| Compound | Symmetry | System | Theory | Remark | Result |
|---|---|---|---|---|---|
| Co2SnF6 | C2/c | - | r²SCAN+U+rVV10 | - | heat of formation -2.35 eV per atom |
| CrNbRuSe6 | P-1 | - | r²SCAN+rVV10 | the magnetic order is undecided | magnetization M 0.00 μ_B/atom |
| SrIrGa | P4/nmm | - | r²SCAN | - | heat of formation -0.61 eV per atom |
| Ta38Os14C33 | P-3 | - | PBEsol | - | volume 11.9 Å3/atom |
| θ-CuGa2 | P4/mmm | - | r²SCAN | - | density 7.40 g/cm3; E_compound − E_competing phases 20 meV atom⁻¹; E_coh per atom 3.27 eV per atom; D(EF) 0.23 per eV per atom |
| Ti5Mn4Al | P4/mmm | - | PBEsol | the magnetic order is undecided | magnetization M 0.12 μ_B/atom |
| CuAlO3 | Fddd | - | r²SCAN+U | - | density 4.82 g/cm3; E_compound − E_competing phases 171 meV atom⁻¹ |
| Sr3Cu2Tc3O10 | P-1 | - | r²SCAN+U | - | highest magnetic moment on any atom 1.53 μB; μ_0M_s 0.00 T; FM stabilisation energy against the most favourable competing order -271 meV per magnetic atom |
| La3TiBi5 | P6_3/mcm | - | r²SCAN | - | shear modulus of elasticity 29 GPa; Young's modulus E 74 GPa |
| W5Mn2B6 | Amm2 | - | r²SCAN | - | shear modulus of elasticity 191 GPa; Young's modulus E 468 GPa |
| NiPd2Se | Cmcm | double counting: fixed, bands: pbesol, kelvin: 600 | PBEsol+DMFT at 600 K with no U on the anions and a fixed double counting, paramagnetic | - | band gap of the paramagnetic state from DMFT 0.0 eV; mass renormalisation factor within DMFT 1.66; Sommerfeld constant per formula unit calculated within DMFT 8.8 mJ/(mol K²); max. long-lived local moment mz (DMFT, PM phase) 0.31 μB; largest DMFT instantaneous on-site magnetic moment (z component) 1.01 μB |
| YGe3N5 | Pna21 | - | r²SCAN | - | heat of formation -0.33 eV per atom |
| SmMn2Si2 | I4/mmm | - | r²SCAN | - | heat of formation -0.64 eV per atom |
| TiTa7Fe4Ir6Sn8 | P-421m | - | r²SCAN | - | heat of formation -0.43 eV per atom |
| BaIn2BiSb | P2/m | - | G0W0 from HSE06 with spin-orbit coupling | - | E_inv (G0W0, negative for inverted bands) 0.15 eV; energy margin of the class assignment at the G0W0 level 0.15 eV; persistent inversion energy in the single-shot GW approximation 0.15 eV |
| LuSbO4 | P2/c | - | r²SCAN | - | calculated bandgap 3.20 eV |